{"formula": "In4PdPt2", "case": "(10-11)-cut slab, slab thickness of about 7 Å, indexed in the ordered cell, In atoms nearest the surface replaced with Ga", "xc": "r²SCAN-L", "DOS within ~0.2 eV of E_F [states/eV per atom]": 0.380}
{"formula": "RbNaCdTe2", "sg": "Cccm", "xc": "GGA-PBEsol", "CBM effective mass [m_e]": 0.17}
{"formula": "AsMnO8Y2", "sg": "#119", "xc": "GGA-PBEsol", "Debye temperature derived from elastic moduli [K]": 476.9}
{"formula": "Ag3PSe4", "sg": "#31", "case": "Ru at the P position (Ru(P)), site fraction 1/4", "xc": "TASK", "total spin moment per cell [Bohr magnetons]": 1, "maximum site-projected spin moment [Bohr magnetons]": 0.482}
{"formula": "AgSn2", "sg": "I4/mmm", "case": "Pb substituting for Sn, 1 in 18", "xc": "HSE", "DOS within ~0.4 eV of E_F [states/eV per atom]": 0.358}
{"formula": "CoGaMo4S3Se5", "sg": "#8", "xc": "r²SCAN", "theoretical density [g/cm³]": 6.179, "average nearest-neighbor distance [Å]": 2.294, "length of lattice vector a [Å]": 12.48, "unit cell dimension b [Å]": 7.213, "lattice parameter c [Å]": 7.416, "β angle of the conventional unit cell [degrees]": 126.1}
{"formula": "Mg5Y", "case": "(101)-cut slab, film thickness ca. 13 Å, Miller indices {301} in the underlying tetragonal lattice, Cd substitution at the outermost Mg positions", "xc": "HSE", "electron work function [eV]": 3.7}
{"formula": "AgInGeO4", "sg": "I-4", "xc": "GGA-PBEsol", "CBM effective mass [m_e]": 0.25}
{"formula": "C7Nb3Ta2V2", "sg": "#160", "xc": "SevenNet-0 (machine-learned potential)", "elastic stiffness constant C44 [GPa]": 111.9, "Voigt-Reuss-Hill Poisson ratio ν_VRH": 0.353}
{"formula": "BiSbP2S2", "sg": "P1", "xc": "HSE06+D3", "remark": "doubtful: the cell and its end members may not have kept one structure", "alloy formation enthalpy from the P1 parent compounds SbPS and BiPS [meV/atom]": -5.643}
{"formula": "FrMnSb", "sg": "#129", "case": "Si at the Sb position (Si(Sb)), site fraction 1/8", "xc": "r²SCAN", "total spin moment per cell [Bohr magnetons]": 1, "maximum site-projected spin moment [Bohr magnetons]": 4.398}
{"formula": "SbSe4Ti", "case": "neutral Sb vacancy (V(Sb)) in a sheet, supercell of 36 atoms", "xc": "vdW-DF3-opt1", "electron work function [eV]": 5.8}